First-principles data

CaMg5SnGeO2 (space group Amm2, orthorhombic) / r2SCAN meta-GGA / E_f: -1.25 eV/atom